Computed values

- gaseous BaCl, name: barium monochloride: ωB97M-V//ωB97X-D3(BJ) Ba 6s contribution to the orbital from which the electron is removed in vertical ionisation 88 %, fraction of the vertically ionized orbital outside the occupied free-atom shells 11 %, root-mean-square orbital radius r_rms of the electron removed by vertical ionization 2.7 angstrom
- solid Zr(C5Me5)(BH4)3, molecular solid crystallizing in P-1, primitive cell containing 2 formula units: rev-vdW-DF2 (remark: this method missed its lab check on differences between like compounds; this functional's sublimation energies depend on the pseudopotentials) static sublimation energy without vibrational contributions 110.3 kJ/mol, approximate solid-to-gas enthalpy change at 298 K (static energy change − 2RT) 105.3 kJ/mol, static sublimation energy without molecular relaxation 112.2 kJ/mol, energy change on relaxing an isolated molecule from its crystal geometry -1.9 kJ/mol
- slab model of the monoclinic Hf0.5Zr0.5O2 (-111) surface (P21/c, free-standing, 5 cation layers), Hf/Zr/Hf/Zr plane sequence, 4 substitutional NH on O sites per side per 44 Å² cell: PBEsol on r²SCAN+rVV10 geometries (remark: not checked against measurements; sensitive to the arrangement of H) absolute vacuum-level difference between the two surfaces 0.39 eV
- an isolated pair of neutral Zn and Ga atoms, lowest electronic state found: scalar-relativistic r²SCAN highest occupied molecular orbital (HOMO) energy at r = 0.6 Å -5.45 eV, highest occupied molecular orbital (HOMO) energy at r = 0.7 Å -7.27 eV, highest occupied molecular orbital (HOMO) energy at r = 0.8 Å -7.00 eV, highest occupied molecular orbital (HOMO) energy at r = 0.9 Å -5.21 eV, highest occupied molecular orbital (HOMO) energy at r = 1 Å -5.76 eV, highest occupied molecular orbital (HOMO) energy at r = 1.1 Å -5.66 eV
- product complex (PC) for the ligand exchange PtCl2(CO)2(g) + BH3(g) → PtHCl(CO)2(g) + BH2Cl(g), spin-zero state: ωB97X-D3(BJ) ΔS with respect to the free reactants at 298 K and 1 bar -131.4 J/(mol K), d(Cl–B) of the additional bond between the reactants 2.05 angstrom, Mayer bond index of the additional Cl–B bond joining the two reactants 0.63, Hirshfeld charge of the first reactant fragment 0.23 e
- P/θ-CuAl2(001) adlayer system with atomic P on the Al termination, simulation cell of 1.46 nm² in the surface plane: rev-vdW-DF2 (remark: the surface itself rearranges; at best metastable in rev-vdW-DF2; may be far too high, as forms that rebuild the surface were set aside) work function at a coverage of 14.4 per nm² 5.08 eV
- gaseous WBr6, name: tungsten hexabromide: ωB97X-D3(BJ) W(center)–Br(ligand) distance 2.429 angstrom, smallest Br–W–Br bond angle 90 °, largest angle subtended at W by two Br atoms 180 °
- low-density amorphous SiO2, one H2O molecule, closest guest–host pair H···O at 2.19 Å, in one cell's bottleneck centred 3.02 Å from the nearest atom of the glass without the guest: PBE0-D3(BJ) on r²SCAN+rVV10 geometries (remark: not checked against measurements; the glass is a bond-switching model; what the saddle joins is unconfirmed; a lower path may be missing; the top is approximate, as no saddle converged) overall permeation barrier along the optimal minimum-energy path (MEP) through the glass, referenced to the isolated gas species -0.26 eV, energy barrier for diffusion along the easiest path through the glass (highest point minus lowest-energy site) 0.13 eV
- polar Pca2₁ phase of Hf0.5Zr0.5O2 with 12.5 cat.% Ga and 12.5 cat.% Ta, stress-free, one Hf12Zr12Ga4Ta4O64 SQS, monodomain, 1 = long axis, 3 = polarization direction with fluorite as the nonpolar reference: LDA (remark: not checked against measurements; uncertain, as one strain is very soft) piezoelectric coefficient d31 -5.7 pm/V, piezoelectric coefficient d32 -2.4 pm/V, piezoelectric coefficient d15 -4.5 pm/V, piezoelectric coefficient d24 12.5 pm/V
- atomic I adlayer on Pt(111), simulation cell of 1.29 nm² in the surface plane: rev-vdW-DF2 E_f per adsorbate at 5.4 nm⁻² (average, referenced to I2(g)) -1.52 eV, E_f per adsorbate at 6.2 nm⁻² (average, referenced to I2(g)) -1.42 eV, E_f per adsorbate at 7.0 nm⁻² (average, referenced to I2(g)) -1.36 eV
- Cu (copper) (Fm-3m, #225), [111] tensile test under a steady hydrostatic tensile preload of 2 GPa, otherwise free to deform, stress and strain zeroed after preloading: GGA-PBEsol (remark: not checked against measurements; in r2SCAN an instability sets in before the peak) ideal strength in tension (first peak of the true stress vs. strain curve) 23.7 GPa, engineering tensile strain at peak stress 22.5 %
- one Cu atom on a suspended 1H-MoS2 monolayer having a single upper-face S vacancy, with 4% biaxial tensile strain: rev-vdW-DF2 on r²SCAN+rVV10 geometries (remark: not checked against measurements; the top is a crossing of two electronic states; from below, a trap on the path costs more to leave) penetration barrier from above, relative to the landing site 2.86 eV, out-of-plane diffusion barrier across the sheet from the bottom side, from the landing site 1.74 eV
- amorphous InGaZnO4, O atom (bonded to 1 Ga and 3 Zn; to 1 Ga and 2 Zn without the defect; 3.69 Å from the defect) at an O vacancy (charge +2; the missing O was bonded to 1 Ga and 2 Zn; nearest metals Zn at 2.6 Å, Zn at 2.8 Å, Zn at 2.9 Å, Ga at 2.9 Å and Ga at 3.5 Å): HSE06 on r²SCAN geometries (remark: such values missed their lab check; a learned potential made the glass) NQCC C_Q for ¹⁷O 3.50 MHz
- isolated neutral Si–Hg atom pair, ΔE = E_pair − ΣE_atom, lowest electronic state identified: scalar-relativistic ωB97M-V (remark: not checked against measurements) V(r = 0.25 Å) 10425.0 eV, V(r = 0.3 Å) 6686.1 eV, V(r = 0.35 Å) 4505.3 eV, V(r = 0.4 Å) 3142.1 eV, V(r = 0.45 Å) 2236.9 eV, V(r = 0.5 Å) 1622.0 eV
- the gas-phase dissociation AlMe(NiPr2) → AlMe + NiPr2: B2GP-PLYP-D3(BJ)//ωB97X-D3(BJ) (remark: not checked against measurements) bond dissociation energy D_0 2.37 eV
- diamond (carbon), Zr substitutional (Zr_C): r²SCAN with HSE06 band edges highest stable charge state 1 e, lowest stable charge state q -1 e
- 4H-SiC (P63mc), Mg on Si's site, 4H polytype, quasi-cubic (k) Si site, charge -2, no free-carrier scattering, 1e20 defects/cm³, averaged over directions: HSE06 (partly with r²SCAN force constants) + T-matrix and Boltzmann transport (remark: the same calculation in r2SCAN missed its lab check on dopants that give free carriers; the defect's scattering is probably a little low) lattice contribution to the thermal conductivity at 200 K 601 W m⁻¹ K⁻¹, lattice contribution to the thermal conductivity at 400 K 218 W m⁻¹ K⁻¹, lattice contribution to the thermal conductivity at 600 K 137 W m⁻¹ K⁻¹
- amorphous In-Ga-Zn oxide (In:Ga:Zn = 5:1:6), O atom (bonded to 2 In and 2 Zn; 2.75 Å from the defect) at interstitial H (charge -1; as a hydroxyl; nearest metals In at 2.6 Å, In at 2.7 Å, In at 2.7 Å, Zn at 2.8 Å and Ga at 2.9 Å): r²SCAN (remark: not checked against measurements; a learned potential made the glass; metals trap two of the electrons, and in HSE06 such forms are almost never as stable as charge +1; includes a lasting rearrangement of the glass; without the cell's charged background, about 0.2 eV higher per unit of positive charge; with the core hole its sign may differ) O 1s binding energy shift without final-state effects, relative to the O average in the defect-free film 0.21 eV, initial-state oxygen 1s core-electron binding energy minus that of the same atom without the defect 0.13 eV
- O3 adsorbed on the Rh(211) surface: detailed balance with unit sticking on rev-vdW-DF2 (remark: this method missed its lab check on binding energies; some starts fell apart, so it may be short-lived) common logarithm of the desorption rate coefficient k_des in s⁻¹ at 200 °C -16.2, common logarithm of the desorption rate coefficient k_des in s⁻¹ at 300 °C -10.7, common logarithm of the desorption rate coefficient k_des in s⁻¹ at 400 °C -6.8
- Al1 Sc1 (Pm-3m, #221), off-center Cl on Al's site: RPBE + defect scattering theory (remark: not checked against measurements) residual resistivity per atomic percent in the dilute limit 21.8 μΩ cm per at.%
- F-Si(100) surface (2×1, 1 F on each dimer atom), etch step (*Si)2(*SiF)SiF + CF2(g) → (*Si)2SiF-CF2-*SiF (CF2 inserting into the Si-Si dimer bond), periodic slab with a lateral area of 1.18 nm²: rev-vdW-DF2//r²SCAN+rVV10 (remark: r2SCAN+rVV10 missed its lab check on barriers; a barrierless path may exist) reaction barrier measured from the adsorbed initial state 0.19 eV, transition-state energy relative to the separated reactants -0.08 eV, reverse barrier 2.41 eV, overall energy barrier (largest rise from any state to a later one) 0.19 eV
- amorphous In-Zn oxide (In:Zn = 1:5), O atom (bonded to 4 Zn; 3.79 Å from the defect) at interstitial H (charge +1; as a hydroxyl; nearest metals Zn at 2.5 Å, Zn at 2.5 Å, Zn at 2.5 Å, Zn at 2.6 Å and Zn at 2.7 Å): r²SCAN (remark: not checked against measurements; a learned potential made the glass; without the cell's charged background, about 0.2 eV higher per unit of positive charge; with the core hole its sign may differ) O 1s binding energy shift without final-state effects, relative to the O average in the defect-free film -0.03 eV, initial-state oxygen 1s core-electron binding energy minus that of the same atom without the defect 0.15 eV
- InSb (F-43m): r²SCAN a-axis length 6.558 angstrom; vs measured: a = 6.48 Å (cubic)
- H atom elimination from HSO2 upon gas-phase electron capture to leave the SO2⁻ anion: B2GP-PLYP-D3(BJ)//ωB97X-D3(BJ) (remark: not checked against measurements) thermodynamic energy threshold E_thr at 0 K -0.46 eV
- gas-phase reaction AlH2Br → AlH2 + Br: a collision-limit estimate on CCSD(T)//PBE0-D3(BJ) with Lindemann falloff (remark: not checked against measurements) decadic logarithm of the maximum rate coefficient in s⁻¹ at 300 °C in 100 Pa of N2 -26.7
- substitutional Ag at a site 4.4 Å below the Mo(110) surface: RPBE on rescaled rev-vdW-DF2 geometries (remark: the same calculation in rev-vdW-DF2 missed its lab check on pure metals) reaction energy ΔE for host + Ag(s) → Ag-substituted host + Mo(s) 1.94 eV
- amorphous In-Ga-Zn oxide (In:Ga:Zn = 1:1:2), In atom (neighbours O at 2.08, 2.11, 2.14, 2.15 and 2.23 Å; nearest metal Zn at 3.06 Å; 4.76 Å from the defect) at an O vacancy (charge +1; the missing O was bonded to 2 In, 1 Ga and 1 Zn; nearest metals Ga at 1.9 Å, In at 2.1 Å, Zn at 2.5 Å, In at 2.7 Å and Ga at 3.0 Å): r²SCAN (remark: a learned potential made the glass; this form is never the stable one in HSE06) local s spin magnetization inside the PAW sphere 0.005 electrons, l = 1 projected spin population in the atom's PAW augmentation sphere 0.004 electrons, local d spin magnetization in the PAW sphere 0.001 electrons
- NBN(ads) → BN(ads) + N(ads) on the Ru(10-15) surface: r²SCAN+rVV10//rev-vdW-DF2 (remark: not checked against measurements) reaction energy for separately adsorbed reactants and products -0.72 eV
- rutile-structured TiO2 with Ti-site Sn substitution (1 in 8 f.u.), (110) epitaxial film at a biaxial misfit strain of 0%, C2/m phase: LDA (remark: not checked against measurements) strain energy referenced to the fully relaxed, stress-free cell 0.0 meV per formula unit, average in-plane stress σ_avg (> 0 for tension) 0.0 GPa
- β-Si3N4(0001) with 6.0 NH2 and 6.0 NH per nm², reaction N-H* + AlEt3 → N-AlEt2* + C2H6 (first ligand exchange), 1.50 nm² cell: ωB97M-V//r²SCAN+rVV10 with a CCSD(T) cluster correction (remark: not checked against measurements) binding energy before reaction (negative if bound) -1.67 eV, E_rxn (separated products vs. separated reactants) -1.43 eV, E(adsorbed products) − E(separated reactants), before desorption -1.75 eV, E_des (product) 0.32 eV
- the Σ57 (227)[1-10] symmetric tilt grain boundary in bcc W: r²SCAN radius of the largest sphere that contains no nucleus 2.29 angstrom
- CHCO(ads) → CHC(ads) + O(ads) on the Ir(211) surface: rev-vdW-DF2 (remark: this method missed its lab check) activation energy from the adsorbed reactant 1.63 eV